According to HSE06, Be2S4TeZn3 (R3m, no. 160) has a computed minimum vertical band gap of 2.374 eV and a median photon energy hν for optical transitions of 7.201 eV.
At the M08-SO level, C4F6 (R-3m, no. 166) (under 6 GPa) shows a computed minimum vertical band gap of 10.66 eV.
According to PBEsol, RbPbCl3 (rubidium lead chloride) (R-3c, no. 167) (cell parameters taken from RbPbBr3) has a computed minimum vertical band gap of 2.514 eV.
At the r²SCAN level, Y2O2Te (I4/mmm) (+2% biaxial strain in the (110) plane, other dimensions held) shows a computed minimum vertical band gap of 2.625 eV.
At the GLLB-SC level, C8H18N2O4 (C2/m, no. 12) shows a computed minimum vertical band gap of 8.149 eV.
According to r²SCAN, Cd6S2Se3Te (Cm, no. 8) (biaxial ε_∥ = +0.8%, (001) plane) has a computed minimum vertical band gap of 0.837 eV.
At the B3LYP level, ordered Ge0.875Si0.125 (P-4m2, no. 115) (biaxial ε_∥ = -2.4%, (001) plane) (remark: doubtful: the k-mesh, or the interpolation on it, may be too coarse) shows a computed minimum vertical band gap of 1.713 eV.
At the HSE06 level, hexagonal O3W (P6/mmm, no. 191) (shear strain of +1.12% between the [1-100] and [0001] directions) shows a computed minimum vertical band gap of 2.505 eV, a total energy per atom referenced to zero strain of 0.403 meV per atom and a shearing stress (τ) of 0.751 GPa. Experiment gives unstrained O3W (P21/c) a smallest direct gap of 3.5 eV (direct optical gap, photoelectrochemical).